Relaxed structures from a DFT study of Cr on B's site in BN (F-43m)

They can include metastable forms, forms that only their symmetry keeps from distorting, and reference structures, such as a clean host or a free molecule. Many lattices were held, and may come from another functional. Learned potentials proposed many of the starting structures, and made any amorphous part.

A supercell with the defect (107 B, 1 Cr and 108 N atoms, charge +1, net moment 2 μB), relaxed in HSE06:
216
Lattice="0 10.8294 0 -10.8294 0 0 0 0 10.8294" pbc="T T T"
B -7.21 0 0
B -3.62 0 0
B -5.415 1.809 0
B -8.978 1.852 0.002
B -7.206 3.624 0
B -3.624 3.624 0.001
B 0 3.619 0
B -9.021 5.415 0
B -5.415 5.415 0
B -1.809 5.415 0
B -7.206 7.205 0.001
B -3.624 7.206 0
B 0 7.21 0
B -5.415 9.021 0
B -1.851 8.978 0.002
N -6.315 0.904 0.904
N -2.713 0.903 0.904
N -8.098 2.732 0.906
N -4.515 2.71 0.904
N -0.904 2.713 0.904
N -9.926 4.514 0.904
N -6.312 4.517 0.904
N -2.711 4.515 0.904
N -8.119 6.314 0.904
N -4.517 6.312 0.904
N -0.904 6.315 0.904
N -9.926 8.117 0.904
N -6.315 8.119 0.904
N -2.731 8.098 0.906
N -8.117 9.926 0.904
N -4.514 9.926 0.904
N -9.809 1.02 1.021
N -1.019 9.81 1.019
B -5.415 0 1.809
B -7.205 1.812 1.812
B -3.618 1.811 1.811
B -9.017 3.625 1.812
B -5.414 3.614 1.808
B -1.811 3.618 1.811
B -7.215 5.416 1.808
B -3.614 5.414 1.808
B 0 5.415 1.809
B -9.018 7.211 1.811
B -5.416 7.215 1.808
B -1.812 7.205 1.812
B -7.211 9.018 1.811
B -3.625 9.017 1.812
B -8.978 0.002 1.852
B -10.828 1.852 1.852
B -0.002 8.978 1.852
B -1.851 10.828 1.852
N -8.098 0.906 2.732
N -4.515 0.904 2.711
N -0.903 0.903 2.713
N -9.924 2.732 2.732
N -6.313 2.711 2.711
N -2.709 2.709 2.709
N -8.118 4.516 2.711
N -4.513 4.513 2.709
N -0.904 4.515 2.711
N -9.926 6.314 2.711
N -6.317 6.317 2.709
N -2.711 6.313 2.711
N -8.12 8.12 2.709
N -4.516 8.118 2.711
N -0.906 8.098 2.731
N -9.926 9.926 2.713
N -6.315 9.926 2.711
N -2.731 9.924 2.731
B -7.206 0 3.624
B -3.624 0 3.624
B 0 0 3.62
B -9.017 1.812 3.625
B -5.414 1.808 3.614
B -1.811 1.811 3.619
B -7.216 3.613 3.613
B -3.613 3.613 3.613
B 0 3.624 3.624
B -9.021 5.416 3.614
B -5.415 5.415 3.612
B -1.808 5.414 3.614
B -7.217 7.217 3.613
B -3.613 7.216 3.613
B 0 7.206 3.624
B -9.018 9.018 3.618
B -5.416 9.021 3.614
B -1.812 9.017 3.625
N -9.926 0.904 4.514
N -6.312 0.904 4.517
N -2.711 0.904 4.515
N -8.118 2.711 4.516
N -4.513 2.709 4.513
N -0.904 2.71 4.515
N -9.926 4.517 4.517
N -6.316 4.513 4.513
N -2.709 4.513 4.513
N -8.12 6.317 4.513
N -4.513 6.316 4.513
N -0.904 6.312 4.517
N -9.926 8.119 4.515
N -6.317 8.12 4.513
N -2.711 8.118 4.516
N -8.119 9.926 4.515
N -4.517 9.926 4.517
N -0.904 9.926 4.514
B -9.021 0 5.415
B -5.415 0 5.415
B -1.809 0 5.415
B -7.216 1.808 5.416
B -3.614 1.808 5.414
B 0 1.809 5.415
B -9.021 3.614 5.416
B -5.415 3.612 5.415
B -1.808 3.614 5.414
B -7.218 5.415 5.415
B -3.612 5.415 5.415
B 0 5.415 5.415
B -9.021 7.215 5.414
B -5.415 7.218 5.415
B -1.808 7.215 5.416
B -7.215 9.021 5.414
B -3.614 9.021 5.416
B 0 9.021 5.415
N -8.119 0.904 6.315
N -4.517 0.904 6.312
N -0.904 0.904 6.315
N -9.926 2.71 6.315
N -6.317 2.709 6.317
N -2.711 2.711 6.313
N -8.12 4.513 6.317
N -4.513 4.513 6.316
N -0.904 4.517 6.312
N -9.926 6.312 6.312
N -6.316 6.316 6.316
N -2.709 6.317 6.317
N -8.118 8.118 6.313
N -4.513 8.12 6.317
N -0.904 8.119 6.315
N -9.926 9.926 6.316
N -6.312 9.926 6.312
N -2.711 9.926 6.315
B -7.206 0 7.206
B -3.624 0 7.206
B 0 0 7.21
B -9.018 1.811 7.211
B -5.416 1.808 7.215
B -1.812 1.812 7.205
B -7.217 3.613 7.217
B -3.613 3.613 7.216
B 0 3.624 7.206
B -9.021 5.414 7.216
B -5.415 5.415 7.218
B -1.808 5.416 7.215
B -7.216 7.216 7.216
B -3.613 7.217 7.217
B 0 7.205 7.206
B -9.017 9.017 7.205
B -5.414 9.021 7.215
B -1.811 9.018 7.211
N -9.926 0.903 8.117
N -6.315 0.904 8.119
N -2.732 0.906 8.098
N -8.12 2.709 8.12
N -4.516 2.711 8.118
N -0.906 2.732 8.098
N -9.926 4.515 8.119
N -6.317 4.513 8.12
N -2.711 4.516 8.118
N -8.118 6.313 8.118
N -4.513 6.317 8.12
N -0.904 6.314 8.119
N -9.924 8.098 8.098
N -6.313 8.118 8.118
N -2.709 8.12 8.12
N -8.098 9.923 8.098
N -4.515 9.926 8.119
N -0.904 9.926 8.117
B -5.415 0 9.021
B -1.852 0.002 8.978
B -7.211 1.811 9.018
B -3.625 1.812 9.017
B -0.002 1.852 8.978
B -9.018 3.618 9.018
B -5.416 3.614 9.021
B -1.812 3.625 9.017
B -7.216 5.414 9.021
B -3.614 5.416 9.021
B 0 5.415 9.021
B -9.017 7.204 9.017
B -5.414 7.215 9.021
B -1.811 7.211 9.019
B -10.828 8.977 8.978
B -7.205 9.017 9.017
B -3.618 9.018 9.019
B -8.978 10.827 8.978
N -1.02 1.02 9.809
N -9.809 9.809 9.809
N -8.117 0.903 9.926
N -4.514 0.904 9.926
N -9.926 2.713 9.926
N -6.315 2.71 9.926
N -2.732 2.732 9.924
N -8.119 4.515 9.926
N -4.517 4.517 9.926
N -0.904 4.514 9.926
N -9.926 6.315 9.926
N -6.312 6.312 9.926
N -2.711 6.314 9.926
N -8.098 8.098 9.924
N -4.515 8.119 9.926
N -0.903 8.117 9.926
N -6.316 9.926 9.926
N -2.713 9.926 9.926
Cr -10.828 0.001 10.828
B -1.852 1.852 10.828
B -8.978 8.977 10.828
